Crystal & Functional & Total energy change from the initial state [eV] \\
\hline
Si: silicon with 1 Pt and 3 H added, in charge state +1, structure 2ec62a & PBEsol & -0.12 \\